Calculated properties

wurtzite BeO (space group P63mc, hexagonal), H interstitial adjacent to a B atom occupying a Be lattice site (H_i–B_Be), charge 0, Cs symmetry, atom: the defect's B, with 1 H and 3 O as neighbours by r²SCAN → largest eigenvalue of the on-site force-constant matrix (all other atoms held fixed) 42.0 eV/Å², on-site force constant along the intermediate principal axis (all other atoms fixed) 28.1 eV/Å², on-site IFC (softest axis, other atoms fixed) 26.9 eV/Å²
HfO2 (space group Pca21, orthorhombic), N atom occupying an O lattice site (N_O), charge +3, at a 3-fold site of O, C1 symmetry, atom: the defect's N, with 2 O and 3 Hf as neighbours by r²SCAN → largest eigenvalue of the on-site force-constant matrix (all other atoms held fixed) 33.1 eV/Å², on-site force constant along the intermediate principal axis (all other atoms fixed) 24.9 eV/Å², on-site IFC (softest axis, other atoms fixed) 11.9 eV/Å²
ZnSe, missing Se atom adjacent to a N atom occupying a Se lattice site (v_Se–N_Se), charge +1, Cs symmetry, atom: the defect's N, with 4 Zn as neighbours by r²SCAN (remark: the structure may be metastable in r2SCAN) → largest eigenvalue of the on-site force-constant matrix (all other atoms held fixed) 17.4 eV/Å², on-site force constant along the intermediate principal axis (all other atoms fixed) 14.6 eV/Å², on-site IFC (softest axis, other atoms fixed) 12.0 eV/Å²
cubic ZnS, P atom occupying a S lattice site (P_S), charge +3, C1 symmetry, atom: the defect's P, with 2 S and 2 Zn as neighbours by r²SCAN (remark: the defect has a further local mode, which wasn't calculated; the cell may be too small) → largest eigenvalue of the on-site force-constant matrix (all other atoms held fixed) 15.0 eV/Å², on-site force constant along the intermediate principal axis (all other atoms fixed) 12.2 eV/Å², on-site IFC (softest axis, other atoms fixed) 9.35 eV/Å²
rhombohedral LaAlO3, N atom occupying an O lattice site adjacent to a Mg atom occupying an Al lattice site (N_O–Mg_Al), charge +2, C1 symmetry, atom: the defect's N, with 2 O, 1 Al and 2 La as neighbours by r²SCAN → largest eigenvalue of the on-site force-constant matrix (all other atoms held fixed) 27.2 eV/Å², on-site force constant along the intermediate principal axis (all other atoms fixed) 20.7 eV/Å², on-site IFC (softest axis, other atoms fixed) 14.2 eV/Å²
rutile SnO2 (space group P42/mnm, tetragonal), N atom occupying an O lattice site adjacent to a N atom occupying an O lattice site (N_O–N_O), charge -1, Cs but nearly C2h symmetry, atom: the defect's N with the shorter distance to its nearest Sn, with 3 Sn as neighbours by r²SCAN → largest eigenvalue of the on-site force-constant matrix (all other atoms held fixed) 32.4 eV/Å², on-site force constant along the intermediate principal axis (all other atoms fixed) 21.2 eV/Å², on-site IFC (softest axis, other atoms fixed) 4.11 eV/Å²
corundum (Al2O3), C atom occupying an Al lattice site adjacent to a C atom occupying an Al lattice site (C_Al–C_Al), charge -2, Ci symmetry, atom: the other of the defect's two C, with 1 C and 2 O as neighbours by r²SCAN → largest eigenvalue of the on-site force-constant matrix (all other atoms held fixed) 99.7 eV/Å², on-site force constant along the intermediate principal axis (all other atoms fixed) 56.8 eV/Å², on-site IFC (softest axis, other atoms fixed) 12.0 eV/Å²
cubic Sc2O3 (space group Ia-3), N on O's site next to a vacancy of O, charge +1, C1 symmetry, atom: the defect's N, with 4 Sc as neighbours by r²SCAN → largest eigenvalue of the on-site force-constant matrix (all other atoms held fixed) 23.9 eV/Å², on-site force constant along the intermediate principal axis (all other atoms fixed) 11.8 eV/Å², on-site IFC (softest axis, other atoms fixed) 6.63 eV/Å²
AlN, O atom occupying a N lattice site adjacent to a B atom occupying an Al lattice site (O_N–B_Al), charge 0, Cs symmetry, atom: the defect's B, with 3 N as neighbours by r²SCAN → largest eigenvalue of the on-site force-constant matrix (all other atoms held fixed) 19.9 eV/Å², on-site force constant along the intermediate principal axis (all other atoms fixed) 19.7 eV/Å², on-site IFC (softest axis, other atoms fixed) 13.4 eV/Å²
GaN, N self-interstitial adjacent to a P atom occupying a N lattice site (N_i–P_N), charge +1, C1 symmetry, atom: the defect's P, with 2 N and 4 Ga as neighbours by r²SCAN → largest eigenvalue of the on-site force-constant matrix (all other atoms held fixed) 35.7 eV/Å², on-site force constant along the intermediate principal axis (all other atoms fixed) 23.1 eV/Å², on-site IFC (softest axis, other atoms fixed) 18.3 eV/Å²
2H-MoS2 (space group P63/mmc), O on S's site next to Ti on Mo's site, 2H polytype, at the measured lattice, charge 0, Cs symmetry, atom: the defect's O, with 1 Ti and 2 Mo as neighbours by r²SCAN → largest eigenvalue of the on-site force-constant matrix (all other atoms held fixed) 16.3 eV/Å², on-site force constant along the intermediate principal axis (all other atoms fixed) 12.9 eV/Å², on-site IFC (softest axis, other atoms fixed) 12.3 eV/Å²
cubic BAs, H interstitial adjacent to a Si atom occupying an As lattice site (H_i–Si_As), charge 0, Cs symmetry, atom: the defect's Si, with 1 H and 3 B as neighbours by r²SCAN → largest eigenvalue of the on-site force-constant matrix (all other atoms held fixed) 22.5 eV/Å², on-site force constant along the intermediate principal axis (all other atoms fixed) 22.3 eV/Å², on-site IFC (softest axis, other atoms fixed) 15.0 eV/Å²